amorphous In-Ga-Zn oxide (In:Ga:Zn = 2:1:1), In atom (bonded to 5 O; 3.95 Å from the defect) at interstitial H (charge -1; as H on metal; nearest metals Zn at 1.6 Å, In at 2.0 Å, In at 2.4 Å, Zn at 2.8 Å and Ga at 3.7 Å) by r²SCAN (remark: not checked against measurements; a learned potential made the glass; usually not the lowest form at this charge; includes a lasting rearrangement of the glass; without the cell's charged background, about 0.2 eV higher per unit of positive charge; with the core hole its sign may differ) -> initial-state contribution to the In 1s binding energy shift from the average over In atoms in the defect-free film -0.10 eV, initial-state contribution to the In 1s binding energy shift, referenced to the same atom with no defect present 0.00 eV
reaction GeH₂(GeH₃)-GeH₃ + OH⁻ (Ge-Ge cleavage, aqueous, Ge cluster model), 3 further explicit waters, etchant at 1 mol/L, direct path with no adduct by ωB97M-V/SMD//B3LYP-D4 (remark: this method missed its lab check) -> G(reactant complex) − G(separated reactants) at 25 °C 33.0 kJ/mol, Gibbs free energy of the intermediate (bond cleaved, new group on the central atom) relative to the separated reactants at 25 °C 82.0 kJ/mol, relative Gibbs energy of TS2 (hydrogen transfer, 25 °C, separated reactants as zero) 110.6 kJ/mol, ΔG(separated reactants → product complex) at 25 °C 36.5 kJ/mol
tetragonal Hf₀.₅Zr₀.₅O₂ in P42/nmc with Y at 6.25% of the cation sites, compensating O vacancies at 1.56% and non-compensating O vacancies at 1.56% of the O sites, stress-free, one quasi-random Hf15Zr15Y2O62 cell by HSE (remark: not checked against measurements) -> smallest of the three pseudocubic lattice parameters 5.084 Å, b_pc (a_pc ≤ b_pc ≤ c_pc) 5.085 Å, long-axis lattice parameter of the pseudocubic cell 5.171 Å
Be + Zn system (two neutral atoms in free space), lowest electronic state found by scalar-relativistic r²SCAN -> excitation energy from the lowest to the next electron configuration found at 1.4 Å 0.68 eV, excitation energy from the lowest to the next electron configuration found at 1.5 Å 0.68 eV, excitation energy from the lowest to the next electron configuration found at 1.6 Å 0.42 eV, excitation energy from the lowest to the next electron configuration found at 1.8 Å 0.02 eV, excitation energy from the lowest to the next electron configuration found at 2 Å 0.41 eV, excitation energy from the lowest to the next electron configuration found at 2.2 Å 0.76 eV
reaction GaCl₂(OH)(g) + e⁻ → GaCl(OH)(g) + Cl⁻(g) by PBE0-D3(BJ)//ωB97X-D3(BJ) (remark: not checked against measurements) -> thermochemical threshold E_th(0 K) 0.61 eV
loss of one Cl atom from adsorbed MoO₂Cl₂ to the Mo(110) surface, leaving MoO₂Cl* and Cl*, at a CH₃ precoverage of 7.1 per nm², 1.12 nm² cell by rev-vdW-DF2 (remark: the layer rearranges into a higher form than its reference, and a lower one may exist) -> d_TS(Mo-Cl), breaking bond 3.05 Å, rigid-slab imaginary frequency at the first-order saddle point, given as a positive number 65 cm⁻¹, Bader charge on the adsorbate in the transition state (net) -2.00 e, ZPE correction to the forward barrier -0.01 eV
vapor-phase elimination of atomic F from TaF₅ to give TaF₄ by r²SCAN-D4//ωB97X-D3(BJ) (remark: not checked against measurements) -> bond strength (BDE, 0 K) 6.09 eV
cubic BAs [F-43m], H migration by the interstitial mechanism, path: the lowest for long-range travel, charge -1 by r²SCAN (remark: not checked against measurements) -> energy barrier to migration with the cell volume changed hydrostatically by -1.5% 0.997 eV, energy barrier to migration with the cell volume changed hydrostatically by +1.5% 0.985 eV, diffusion barrier with -2% equibiaxial strain applied in the (001) plane (most favourable orientation) 0.823 eV, diffusion barrier with +2% equibiaxial strain applied in the (001) plane (most favourable orientation) 0.838 eV, E_m under [110] uniaxial stress at -1% strain (most favourable orientation) 0.944 eV, E_m under [110] uniaxial stress at +1% strain (most favourable orientation) 0.881 eV
reaction of Rh(CH₂CHCH₂)₃ with SiH₄ to form Rh(CH₂CHCH₂)₂(SiH₃) and CH₃CHCH₂ in the gas phase by ωB97X-D3(BJ) -> entropy of reaction at 298 K and 1 bar 41.8 J/(mol K), change in zero-point energy on reaction 6.7 kJ/mol
aqueous conversion of [Fe(CN)(H2O)5]²⁺ (octahedral, sextet, ligand bound by 1 C) to [Fe(HCN)(OH)(H2O)4]²⁺ (octahedral, sextet, ligand bound by 1 N, protonated at C), balanced by liquid water; ligand, in any protonation state: cyanide by PBE0-D3(BJ)/SMD//B3LYP-D4 with no outer waters (remark: not checked against measurements) -> standard Gibbs free energy change at 25 °C -14.4 kJ/mol
single Ru vacancy at the surface of an hcp Ru(112̄1) slab, in a larger cell of 140 sites, ideal cut by GGA-PBEsol (remark: not checked against measurements; this ideal face wouldn't be stable in equilibrium) -> formation energy E_f, bulk reference 0.13 eV
Si-O bond breaking by HF(aq) in SiO₂ modeled as a SiF₃-OSiF₃ cluster, 3 further explicit waters, etchant at 1 mol/L, an alternative to the lowest path found, associative path by PBE0-D3(BJ)/SMD//B3LYP-D4 (remark: this method missed its lab check; rough, as a constrained structure stands in for a saddle) -> maximum Gibbs energy rise from the reactants or any minimum to a later transition state at 25 °C 33.8 kJ/mol
the reaction CH3C(CH)CH3* → CH3C(C)CH3* + H* on Si-terminated TaSi2(10-12) by harmonic transition-state theory on optB88-vdW//rev-vdW-DF2 (remark: the same calculation in rev-vdW-DF2 missed its lab check on barriers) -> log10 k_fwd (s⁻¹) at 200 °C 3.8, log10 k_fwd (s⁻¹) at 300 °C 5.4, log10 k_fwd (s⁻¹) at 400 °C 6.5, log10 of the reverse reaction rate per site in s⁻¹ at unit coverages and 300 °C 4.8
gaseous GeOCl2, name: dichlorooxogermanium by ωB97M-V//ωB97X-D3(BJ) -> O 2p weight in the excess-electron MO of the relaxed anion 26 %, Cl 3p weight in the excess-electron MO of the relaxed anion 25 %, Ge 4s weight in the excess-electron MO of the relaxed anion 25 %, Ge 4p weight in the excess-electron MO of the relaxed anion 18 %, added-electron orbital character not attributable to occupied free-atom shells (geometry-optimized anion) 5 %, rms radius of the added electron's orbital at the anion equilibrium geometry 2.0 Å
amorphous InGaZnO_x (In/Ga/Zn molar ratio 1/3/6), O atom (bonded to 2 Ga and 1 Zn; 3.93 Å from the defect) at interstitial H (charge +1; as a hydroxyl; nearest metals Zn at 2.4 Å, Zn at 2.5 Å, Zn at 2.5 Å, Zn at 2.6 Å and Ga at 2.8 Å) by r²SCAN (remark: such values missed their lab check; a learned potential made the glass) -> nuclear quadrupole coupling constant C_Q of ¹⁷O 5.53 MHz, electric field gradient asymmetry parameter 0.38
InP [F-43m], cleavage through a sheet of interstitial H in the (110) plane, 4.05 H per nm² or 1 per primitive cell of the plane, neutral cell, cut between atomic planes 2.09 Å apart, with In and P outermost on both sides, with H in the crystal before cleaving by r²SCAN -> QTAIM atomic charge q(H) -0.46 e, d_min(H-P) 1.442 Å, dilation normal to the plane of the sheet 0.26 Å
tetragonal (P42/nmc) ZrO2 with Sr on 3.12% of the cation sites and compensating vacancies on 1.56% of the O sites, clamped to the polar phase's (111) plane at 0% biaxial strain, in its own lowest orientation, one quasi-random Zr31SrO63 cell by r²SCAN+rVV10 -> average Z*_Born(Sr) 2.60 e, average Z*_Born(Zr) 5.42 e, average Z*_Born(O) -2.71 e
P replacing Si at the (110) twin boundary in NiSi with the MnP structure, one solute atom per 0.68 nm² by RPBE (remark: not checked against measurements; the fracture surfaces are metastable) -> Rice-Wang embrittlement energy per solute atom, signed negative for embrittlers and positive for cohesion enhancers, solute at its lowest-energy site on either fracture surface -0.73 eV
amorphous In-Ga-Zn oxide (In:Ga:Zn = 5:1:3), O atom (bonded to 4 In at 2.09 to 2.24 Å), defect-free, quenched sample 2 by r²SCAN with semicore states (remark: such values missed their lab check; a learned potential made the glass) -> nuclear quadrupole coupling constant C_Q of ¹⁷O 1.97 MHz
anatase polymorph of TiO₂ with 1 O-site vacancy and substitution of 1 Ti by Ba per 8 formula units, lowest arrangement found, stress-free, space group Cm, the ideal anatase cell's axes a ≤ b by r²SCAN+rVV10 (remark: this method missed its lab check; the anatase cell is probably only metastable; the anatase cell is partly reconstructed; functionals give different space groups; the cell is polar, so this may be a frozen ferroelectric's response) -> soft-mode wavenumber along a 51 cm⁻¹, b-axis soft-mode frequency 145 cm⁻¹, c-axis soft-mode frequency 340 cm⁻¹, a-axis soft-mode contribution normalized to the a-axis ionic dielectric constant 0.71, relative contribution of the soft mode to the lattice dielectric constant along b 0.31, soft-mode dielectric strength normalised to the sum over all polar phonons (E ∥ c) 0.26
tetragonal Ta₂B [I4/mcm], r2SCAN structure by HSE (remark: the lattice has imaginary phonons at 295 K in one or more functionals) -> average Fermi velocity 6.20 ×10⁵ m/s
polar orthorhombic (Pca21) ZrO₂ with Ti on 6.25% of the cation sites, (111) film at -3% biaxial strain, one quasi-random Zr30Ti2O64 cell, uniform polarization reversal with oxygen crossing the cation planes, through Pbcm by r²SCAN+rVV10 -> average anion displacement relative to the cations 0.647 Å, effective charge per anion over the polarization reversal path -2.01 e
product complex of the gas-phase protolysis Ru(C2H5)Cp(CO)2 + HCl → Ru(C2H5)Cl(CO)2 + CpH, singlet by ωB97X-D3(BJ) -> r_Ru–C (bond cleaved in the reaction) 2.36 Å, Mayer bond index of the Ru-C bond that the reaction cleaves 0.75, r_H–Cl (bond cleaved in the reaction) 2.77 Å, Mayer bond index of the H-Cl bond that the reaction cleaves 0.00, d(Ru–Cl) for the bond formed by the reaction 2.38 Å, Ru–Cl Mayer BO (bond made in the reaction) 0.82
rhombohedral TiZrPb₂O₆ [R3m], Cr_Ti defect by HSE (remark: this charge state isn't settled) -> shortest Cr–O bond length, q = -1 2.00 Å, Cr off-site displacement, q = -1 0.12 Å